Q: What does SevenNet-0 (machine-learned potential) give for PbFe2S3 (Cmcm) (remark: doubtful: it relaxed to a cell whose proportions differ from the given one's by over 8%)?
A: The shear modulus (Hill average) is 11.99 GPa, the Young's modulus (Hill average) is 30.22 GPa, the highest zone-centre vibration of the computed cell is 382.6 cm⁻¹, the Poisson's ratio (Hill average) is 0.260, the longitudinal speed of sound in a polycrystal is 2.603 km/s and the transverse speed of sound in a polycrystal is 1.482 km/s.

Task: estimate the PBEsol result for Cd substituting for Mg in MgNiH2 (P4/mmm) (under +1% of biaxial strain in the (001) plane (on the ordered crystal's own axes), 1 in 8).
Answer: density of states within about 0.4 eV of the Fermi level 0.177 states/eV per atom

Task: estimate the HSE06@PBE result for neutral O in an interstitial position in Na<sub>6</sub>SbBi (P-6m2) (simulation box of 24 atoms).
Answer: theoretical widest gap near the Fermi level 0.589 eV and theoretical gap between filled and empty levels 0.589 eV

Task: estimate the PBE result for a B-on-Si substitution (site 2 of 2) in ordered Hf<sub>0.5</sub>Zr<sub>0.5</sub>SiO<sub>4</sub> (I-4m2) (1 of 8 replaced).
Answer: net spin moment of the cell 1 μB and largest spin moment on one atom 0.176 μB

Q: What does r2SCAN+rVV10 give for a sheet of rhombohedral graphite (C) (R-3m) (2 layers)?
A: The cleavage energy is 0.43 J/m2.

Q: What does LDA give for a film, in (001) orientation, of AlTaO<sub>4</sub> (thickness ~10 Å, Te replacing the outermost O atoms)?
A: The ionization potential is 4.76 eV.

Q: What does MACE-MPA-0 (machine-learned potential) give for ordered Sn<sub>0.125</sub>Ge<sub>0.125</sub>Si<sub>0.75</sub>O<sub>2</sub> (C2)?
A: The volume is 16.6 Å³/atom.

Q: What does PBE give for a film, in (11-20) orientation, of YGa<sub>2</sub> (thickness ~13 Å, Pb replacing the outermost Ga atoms)?
A: The density of states within about 0.2 eV of the Fermi level is 0.477 states/eV per atom.

Task: estimate the r²SCAN result for a (11-20)-oriented surface of wurtzite InAs (12.9 Å thick film) (remark: doubtful: it includes the strain energy of another functional's geometry).
Answer: surface energy 0.51 J/m2
Measurements on InAs (F-43m) find a surface energy of 0.43 J/m² (single crystal, (110) face, indentation).

Task: estimate the revPBE+D3(BJ) result for SnSSe (P2<sub>1</sub>/m) (remark: doubtful: it includes the strain energy of another functional's geometry).
Answer: formation energy -0.50 eV/atom

Task: estimate the PBEsol result for a Sr-on-K substitution (20-fold site) in ordered K<sub>1.5</sub>Na<sub>0.5</sub>SO<sub>4</sub> (P-3m1) (1 of 9 replaced).
Answer: substitution energy 1.26 eV

Task: estimate the LDA result for a two-dimensional crystal of BN (P-6m2) (layer count 1).
Answer: ionization potential 6.22 eV